Relaxed structures from a DFT study of interstitial Zn at the As core of the perfect 60° dislocation in GaAs (F-43m)

They can include metastable forms and reference structures, such as a clean host or a free molecule. Learned potentials proposed many of the starting structures, and made any amorphous part.

The defect in the dipole's cell (As288Ga288Zn, charge +2), relaxed in r2SCAN:
577
Lattice="18.9511 -19.7375 -0.8986 22.6495 19.7375 0.508 0 0 16.0337" pbc="T T T"
As 24.832 -0.435 -0.208
As 23.02 -3.712 0.037
Ga 18.355 -2.881 0.037
Ga 25.326 -2.871 0.035
As 16.111 -3.747 0.133
As 20.676 -16.867 0.167
Ga 23.062 -16.052 0.156
Ga 16.126 -16.026 0.248
As 23.208 -13.579 0.215
As 25.613 -10.279 0.245
Ga 20.93 -9.455 0.228
As 20.875 -6.994 0.18
As 27.958 -6.916 0.226
Ga 16.271 -6.192 0.246
Ga 23.184 -6.177 0.161
As 30.335 -3.432 0.198
As 16.278 -13.573 0.316
Ga 25.565 -12.769 0.262
Ga 18.581 -12.735 0.257
As 18.623 -10.279 0.271
Ga 27.955 -9.43 0.295
Ga 30.299 -5.986 0.286
Ga 14.068 -9.477 0.387
As 14.011 -7.052 0.401
As 11.78 -10.271 0.507
Ga 11.654 -3.047 0.463
Ga 32.871 -2.733 0.491
As 11.198 -0.673 0.517
Ga 9.459 -6.36 0.628
As 40.469 -0.438 0.61
As 7.152 -7.05 0.705
As 33.502 -0.314 0.729
Ga 35.906 0.457 0.676
As 9.454 -3.971 0.756
Ga 5.16 -2.875 0.839
As 36.465 2.88 0.825
As 5.759 -0.458 1.01
Ga 1.268 0.431 0.957
Ga 32.146 3.97 0.999
Ga 34.445 7.056 0.953
Ga 8.158 0.392 1.147
As 29.911 3.109 1.135
As 32.137 6.359 1.051
As 8.862 2.776 1.185
Ga 27.57 7.07 1.233
As 27.524 9.491 1.245
Ga 29.812 10.277 1.15
Ga 11.396 3.486 1.321
As 11.334 6.024 1.286
As 13.665 9.457 1.293
Ga 22.978 10.278 1.343
Ga 25.323 13.579 1.318
Ga 25.46 3.741 1.417
As 18.423 6.158 1.426
As 25.323 6.185 1.352
Ga 13.673 6.941 1.353
Ga 20.728 6.986 1.411
As 20.674 9.446 1.377
Ga 16.01 10.281 1.358
As 23.022 12.735 1.365
As 16.062 12.767 1.356
Ga 18.421 13.562 1.389
As 18.615 16.027 1.442
As 25.493 16.034 1.39
Ga 20.988 16.868 1.437
As 16.282 2.845 1.509
As 23.227 2.858 1.52
Ga 18.585 3.695 1.52
As 14.465 -0.527 1.653
Ga 16.702 0.4 1.734
As 21.393 -0.442 1.796
As 28.279 -0.359 1.784
Ga 23.645 0.421 1.761
Ga 21.808 -2.886 2.017
As 19.529 -3.719 2.061
As 26.606 -3.659 2.082
Ga 14.936 -2.926 2.12
Ga 28.95 -2.77 2.133
Ga 30.273 0.906 2.067
As 17.213 -16.879 2.23
Ga 19.551 -16.026 2.185
As 19.717 -13.567 2.246
Ga 22.048 -12.746 2.224
As 22.097 -10.278 2.23
Ga 24.426 -9.463 2.241
As 24.391 -6.985 2.181
Ga 19.704 -6.175 2.18
Ga 26.715 -6.138 2.206
Ga 15.184 -12.727 2.336
As 29.122 -10.314 2.317
Ga 17.484 -9.456 2.283
As 17.421 -7.007 2.25
As 31.474 -6.885 2.318
As 15.201 -10.293 2.373
Ga 12.868 -6.282 2.43
As 12.758 -3.87 2.436
Ga 10.634 -9.514 2.538
Ga 33.85 -6.118 2.455
As 34.008 -3.634 2.498
Ga 36.44 -2.855 2.548
As 10.602 -7.111 2.606
Ga 39.363 0.426 2.619
Ga 6.063 -6.219 2.734
As 36.977 -0.426 2.654
As 6.145 -3.784 2.826
Ga 8.442 -3.092 2.81
Ga 32.575 0.733 2.775
Ga 35.467 3.803 2.849
As 35.54 6.227 2.937
As 2.268 -0.421 2.99
Ga 4.636 0.441 2.986
As 33.181 3.087 2.97
As 5.214 2.86 3.08
Ga 31.001 7.112 3.077
As 30.964 9.515 3.132
As 9.036 -0.727 3.156
Ga 7.653 3.636 3.165
Ga 28.771 3.9 3.159
As 7.767 6.118 3.183
As 28.725 6.307 3.218
Ga 10.145 6.9 3.264
As 24.114 9.452 3.34
Ga 12.49 10.325 3.275
Ga 26.393 10.297 3.264
As 26.417 12.735 3.307
As 12.686 2.716 3.365
As 26.61 2.909 3.426
As 14.892 6.129 3.381
As 21.894 6.158 3.419
Ga 17.222 6.972 3.414
Ga 24.172 7.003 3.36
As 17.183 9.447 3.37
Ga 19.512 10.265 3.38
As 19.564 12.73 3.389
Ga 21.891 13.562 3.376
As 22.08 16.021 3.432
Ga 24.411 16.883 3.402
Ga 13.139 0.252 3.527
As 19.784 2.858 3.548
Ga 15.012 3.648 3.465
Ga 22.058 3.704 3.507
Ga 27.056 0.495 3.739
As 17.917 -0.445 3.772
As 24.838 -0.437 3.806
Ga 20.18 0.413 3.753
As 23.023 -3.715 4.049
Ga 18.344 -2.882 4.044
Ga 25.328 -2.873 4.045
As 16.099 -3.743 4.141
As 20.642 -16.863 4.188
Ga 23.018 -16.019 4.183
As 23.191 -13.559 4.236
Ga 20.931 -9.462 4.237
As 20.877 -6.999 4.19
As 27.958 -6.925 4.233
Ga 23.184 -6.179 4.171
As 30.335 -3.438 4.205
Ga 16.133 -16.032 4.253
As 16.28 -13.577 4.325
Ga 25.556 -12.775 4.283
Ga 18.585 -12.742 4.263
As 18.624 -10.284 4.28
As 25.61 -10.285 4.26
Ga 27.954 -9.443 4.302
Ga 16.267 -6.19 4.256
Ga 30.298 -5.993 4.292
Ga 14.072 -9.495 4.396
As 14.017 -7.075 4.407
Ga 11.633 -3.03 4.444
As 11.778 -10.271 4.525
Ga 32.871 -2.736 4.495
As 11.119 -0.655 4.469
Ga 9.458 -6.371 4.642
As 40.393 -0.436 4.626
As 7.151 -7.061 4.713
As 33.508 -0.317 4.73
Ga 35.916 0.453 4.671
As 9.451 -3.983 4.777
Ga 5.126 -2.875 4.842
As 36.47 2.877 4.828
As 5.656 -0.452 5.002
Ga 1.145 0.448 4.978
Ga 32.147 3.967 5.005
Ga 34.444 7.056 4.966
Ga 8.061 0.341 5.102
As 29.913 3.105 5.143
As 32.138 6.355 5.055
As 8.817 2.73 5.174
Ga 27.569 7.065 5.24
Ga 29.811 10.267 5.156
Ga 11.351 3.462 5.306
As 11.321 6.004 5.293
As 13.658 9.446 5.3
As 27.521 9.486 5.251
Ga 22.972 10.274 5.35
Ga 25.312 13.574 5.324
Ga 25.459 3.737 5.423
As 18.416 6.153 5.431
As 25.322 6.181 5.359
Ga 13.662 6.929 5.358
Ga 20.723 6.981 5.418
As 20.669 9.441 5.383
Ga 16.004 10.273 5.364
As 23.012 12.73 5.371
As 16.055 12.76 5.362
Ga 18.413 13.557 5.394
As 18.599 16.022 5.446
As 25.468 16.028 5.394
Ga 20.966 16.862 5.439
As 16.271 2.838 5.509
As 23.225 2.855 5.524
Ga 18.577 3.69 5.524
As 14.449 -0.526 5.652
Ga 16.696 0.391 5.724
As 21.375 -0.444 5.794
As 28.285 -0.361 5.794
Ga 23.633 0.418 5.764
Ga 21.803 -2.886 6.023
As 19.523 -3.719 6.066
As 26.609 -3.661 6.09
Ga 14.934 -2.922 6.135
Ga 28.953 -2.773 6.141
Ga 30.282 0.9 6.07
As 17.202 -16.882 6.247
Ga 19.537 -16.02 6.205
Ga 22.041 -12.74 6.247
As 22.095 -10.275 6.246
As 24.392 -6.985 6.191
Ga 19.702 -6.175 6.188
Ga 26.717 -6.14 6.212
As 19.711 -13.563 6.262
Ga 15.186 -12.728 6.349
As 29.118 -10.328 6.326
Ga 17.483 -9.457 6.292
Ga 24.425 -9.462 6.252
As 17.418 -7.006 6.259
As 31.471 -6.891 6.326
As 15.2 -10.291 6.391
Ga 12.867 -6.307 6.424
As 12.757 -3.897 6.401
Ga 33.846 -6.122 6.462
As 34.001 -3.637 6.506
Ga 10.627 -9.506 6.556
As 10.589 -7.098 6.635
Ga 36.431 -2.859 6.557
Ga 39.32 0.428 6.642
Ga 6.042 -6.243 6.732
As 36.95 -0.428 6.67
As 6.093 -3.813 6.825
Ga 8.38 -3.126 6.806
Ga 32.585 0.732 6.782
Ga 4.509 0.454 6.928
Ga 35.472 3.796 6.856
As 35.544 6.22 6.944
As 2.173 -0.42 6.98
As 33.183 3.088 6.978
As 5.183 2.849 7.085
Ga 31.003 7.101 7.082
As 30.965 9.502 7.134
As 8.777 -0.726 7.227
Ga 7.641 3.582 7.172
Ga 28.771 3.895 7.165
As 7.762 6.08 7.199
As 28.725 6.302 7.225
Ga 10.136 6.88 7.272
As 24.108 9.444 7.346
Ga 12.487 10.317 7.283
Ga 26.387 10.284 7.27
As 26.399 12.719 7.312
As 12.689 2.765 7.382
As 26.608 2.907 7.433
As 14.894 6.138 7.389
As 21.892 6.155 7.425
Ga 17.227 6.975 7.423
Ga 24.169 6.997 7.366
As 17.181 9.447 7.377
Ga 19.509 10.263 7.386
As 19.555 12.727 7.396
Ga 21.879 13.555 7.382
As 22.053 16.014 7.436
Ga 24.375 16.877 7.399
As 19.786 2.857 7.55
Ga 15.04 3.667 7.476
Ga 22.06 3.701 7.512
Ga 13.281 0.375 7.569
Ga 27.054 0.493 7.744
As 17.908 -0.442 7.774
As 24.834 -0.438 7.807
Ga 20.175 0.412 7.758
As 11.11 -0.763 7.926
As 16.097 -3.737 8.149
As 23.021 -3.714 8.054
Ga 18.345 -2.878 8.051
Ga 25.328 -2.874 8.051
As 20.64 -16.866 8.204
Ga 23.025 -16.036 8.207
Ga 20.93 -9.457 8.248
As 20.876 -6.995 8.199
As 27.958 -6.923 8.24
Ga 23.185 -6.177 8.178
As 30.336 -3.437 8.214
Ga 16.128 -16.034 8.269
As 16.28 -13.58 8.338
As 23.193 -13.571 8.251
Ga 25.556 -12.781 8.289
Ga 18.582 -12.74 8.277
As 18.624 -10.284 8.289
As 25.611 -10.289 8.267
Ga 27.953 -9.44 8.306
Ga 16.263 -6.188 8.265
Ga 30.299 -5.991 8.299
Ga 14.068 -9.476 8.413
As 14.005 -7.048 8.428
Ga 11.592 -3.137 8.398
As 11.782 -10.278 8.529
Ga 32.872 -2.736 8.507
As 40.369 -0.438 8.64
As 7.145 -7.087 8.703
Ga 9.434 -6.341 8.673
As 33.504 -0.316 8.746
Ga 35.911 0.452 8.696
As 9.37 -3.929 8.828
Ga 5.068 -2.911 8.837
As 36.466 2.874 8.842
As 5.454 -0.467 8.93
Ga 1.112 0.451 8.991
Ga 32.148 3.968 9.015
Ga 34.447 7.049 8.971
As 32.137 6.358 9.067
As 8.817 2.655 9.197
As 29.913 3.107 9.153
Ga 27.568 7.059 9.246
Ga 29.815 10.246 9.157
Ga 7.782 0.321 9.264
As 11.324 6.005 9.311
As 13.659 9.447 9.309
As 27.52 9.477 9.257
Ga 25.295 13.555 9.329
Ga 11.396 3.468 9.364
Ga 25.458 3.735 9.431
As 18.423 6.157 9.439
As 25.32 6.177 9.366
Ga 13.673 6.931 9.374
Ga 20.728 6.981 9.424
As 20.667 9.439 9.39
Ga 16.006 10.274 9.374
Ga 22.968 10.266 9.357
As 22.998 12.721 9.377
As 16.053 12.76 9.371
Ga 18.41 13.556 9.404
As 25.422 16.008 9.392
Ga 20.955 16.859 9.45
As 16.293 2.852 9.516
As 23.224 2.855 9.532
Ga 18.597 3.696 9.531
As 18.591 16.021 9.457
As 14.422 -0.489 9.71
Ga 16.698 0.404 9.729
As 21.38 -0.444 9.795
As 28.28 -0.36 9.801
Ga 23.636 0.418 9.768
Ga 21.805 -2.885 10.029
As 19.524 -3.716 10.072
As 26.608 -3.66 10.098
Ga 14.931 -2.908 10.131
Ga 28.952 -2.771 10.149
Ga 30.276 0.903 10.082
Ga 19.537 -16.024 10.22
As 24.392 -6.983 10.197
Ga 19.703 -6.173 10.195
Ga 26.717 -6.139 10.22
Zn 10.733 -0.442 10.179
As 17.203 -16.882 10.262
As 19.712 -13.566 10.273
Ga 22.041 -12.739 10.255
As 22.096 -10.274 10.254
As 29.122 -10.308 10.331
Ga 17.485 -9.457 10.299
Ga 24.426 -9.46 10.257
As 17.421 -7.008 10.262
As 31.475 -6.881 10.335
Ga 15.184 -12.727 10.356
As 15.201 -10.291 10.396
Ga 12.853 -6.245 10.443
As 12.726 -3.805 10.432
Ga 33.852 -6.116 10.473
As 34.007 -3.633 10.519
Ga 10.633 -9.513 10.553
As 10.599 -7.104 10.625
Ga 36.439 -2.857 10.575
As 36.964 -0.426 10.691
Ga 39.342 0.425 10.675
As 6.043 -3.904 10.795
Ga 32.578 0.734 10.795
Ga 8.271 -3.069 10.898
Ga 4.443 0.428 10.935
Ga 35.468 3.797 10.868
As 2.127 -0.427 10.998
As 33.18 3.088 10.989
As 35.542 6.221 10.953
As 5.208 2.816 11.103
Ga 31.002 7.112 11.095
Ga 7.685 3.597 11.165
Ga 28.77 3.9 11.175
As 7.773 6.093 11.205
As 28.725 6.308 11.235
As 30.964 9.516 11.151
Ga 28.684 13.421 11.233
Ga 10.149 6.909 11.285
Ga 12.494 10.33 11.291
Ga 26.379 10.264 11.276
As 26.382 12.692 11.315
As 12.756 2.787 11.427
As 26.608 2.91 11.442
As 14.918 6.163 11.402
As 21.89 6.152 11.435
Ga 17.244 6.99 11.43
Ga 24.167 6.99 11.375
As 24.1 9.433 11.354
As 17.19 9.46 11.387
Ga 19.516 10.268 11.395
As 19.556 12.731 11.406
Ga 21.879 13.554 11.392
As 22.044 16.013 11.447
Ga 24.362 16.865 11.41
Ga 15.08 3.694 11.484
Ga 22.061 3.7 11.522
As 7.87 -0.653 11.601
As 19.788 2.859 11.563
As 17.919 -0.436 11.781
As 24.833 -0.436 11.816
Ga 13.42 0.4 11.755
Ga 20.185 0.413 11.757
Ga 27.052 0.496 11.753
As 16.1 -3.742 12.141
As 23.021 -3.712 12.062
Ga 18.346 -2.874 12.055
Ga 25.327 -2.872 12.059
As 20.651 -16.862 12.216
Ga 23.034 -16.037 12.197
As 20.876 -6.994 12.206
As 27.959 -6.918 12.249
Ga 23.184 -6.176 12.185
As 30.336 -3.434 12.223
Ga 16.126 -16.03 12.28
As 16.278 -13.576 12.345
As 23.198 -13.57 12.255
Ga 25.559 -12.771 12.293
Ga 18.581 -12.738 12.284
As 18.625 -10.282 12.297
As 25.613 -10.281 12.272
Ga 20.93 -9.456 12.255
Ga 27.955 -9.434 12.317
Ga 16.268 -6.19 12.265
Ga 30.3 -5.988 12.309
Ga 14.065 -9.472 12.409
As 14.006 -7.042 12.421
As 11.327 -0.613 12.397
As 11.781 -10.274 12.534
Ga 11.619 -3.052 12.495
Ga 32.872 -2.734 12.517
Ga 9.454 -6.349 12.648
As 7.15 -7.052 12.732
As 40.414 -0.435 12.675
Ga 35.911 0.453 12.707
As 9.426 -3.941 12.78
Ga 5.038 -3.02 12.808
As 5.617 -0.644 12.753
As 33.503 -0.314 12.757
As 36.465 2.876 12.852
Ga 32.145 3.971 13.024
Ga 34.445 7.053 12.979
Ga 1.176 0.445 13.052
As 32.136 6.36 13.077
Ga 9.316 0.511 13.2
As 9.052 2.917 13.191
As 29.911 3.11 13.162
Ga 29.816 10.273 13.18
As 11.385 6.119 13.317
Ga 27.571 7.069 13.258
As 13.683 9.491 13.32
As 27.524 9.49 13.269
Ga 25.29 13.525 13.338
Ga 11.493 3.635 13.373
Ga 25.459 3.74 13.442
As 25.323 6.184 13.377
Ga 13.715 6.993 13.385
Ga 20.73 6.984 13.436
As 20.666 9.44 13.401
Ga 16.025 10.299 13.385
Ga 22.967 10.26 13.368
As 22.994 12.71 13.387
As 16.067 12.779 13.383
Ga 18.424 13.567 13.417
As 25.397 15.967 13.398
As 16.304 2.857 13.538
As 23.225 2.858 13.543
Ga 18.601 3.707 13.547
As 18.426 6.165 13.451
As 18.609 16.03 13.473
Ga 20.977 16.866 13.475
As 14.596 -0.498 13.766
As 21.376 -0.44 13.808
As 28.279 -0.358 13.809
Ga 16.808 0.426 13.788
Ga 23.634 0.42 13.778
Ga 21.804 -2.882 14.038
As 19.524 -3.715 14.079
As 26.607 -3.657 14.107
Ga 14.96 -2.933 14.143
Ga 30.274 0.906 14.089
Ga 19.54 -16.018 14.225
As 24.391 -6.982 14.205
Ga 19.702 -6.172 14.202
Ga 26.717 -6.136 14.23
Ga 28.951 -2.77 14.158
As 17.206 -16.879 14.268
As 19.713 -13.561 14.279
Ga 22.044 -12.74 14.259
As 22.097 -10.274 14.26
As 29.127 -10.293 14.345
Ga 17.483 -9.455 14.306
Ga 24.426 -9.458 14.265
As 17.419 -7.005 14.27
As 31.477 -6.875 14.346
Ga 15.182 -12.72 14.362
As 15.197 -10.283 14.398
Ga 12.869 -6.265 14.448
Ga 33.854 -6.112 14.483
As 12.763 -3.843 14.459
As 34.009 -3.63 14.528
Ga 10.633 -9.504 14.559
As 10.602 -7.096 14.624
Ga 36.441 -2.854 14.584
As 36.966 -0.423 14.7
Ga 39.344 0.427 14.684
Ga 6.067 -6.202 14.76
As 6.136 -3.759 14.823
Ga 8.441 -3.056 14.833
Ga 32.575 0.735 14.804
Ga 35.467 3.8 14.876
As 2.389 -0.439 14.964
Ga 4.839 0.418 14.97
As 33.179 3.089 14.997
As 35.541 6.224 14.961
As 5.29 2.853 15.063
Ga 31.002 7.113 15.104
Ga 7.734 3.632 15.186
Ga 28.769 3.902 15.184
As 7.791 6.12 15.198
As 28.725 6.309 15.245
As 30.966 9.517 15.161
As 9.128 -0.705 15.256
Ga 10.162 6.93 15.299
Ga 12.498 10.339 15.305
Ga 26.398 10.3 15.291
As 26.421 12.739 15.33
As 12.716 2.74 15.401
As 14.907 6.142 15.41
As 21.898 6.162 15.445
Ga 17.233 6.981 15.444
Ga 24.175 7.006 15.386
As 17.189 9.455 15.397
As 24.117 9.454 15.365
Ga 19.517 10.269 15.407
As 19.568 12.734 15.417
Ga 21.895 13.561 15.406
Ga 24.424 16.877 15.433
As 26.608 2.911 15.452
Ga 15.038 3.659 15.5
Ga 22.065 3.709 15.534
As 22.088 16.022 15.462
Ga 13.184 0.266 15.584
As 19.793 2.863 15.576
As 17.958 -0.438 15.831
Ga 20.211 0.42 15.792
Ga 27.052 0.496 15.761
